DFT (r2SCAN) gives the (110) surface plane of tetragonal CdIn2GeN4 in I-42m, tetragonal a surface energy of 1.59 J/m2.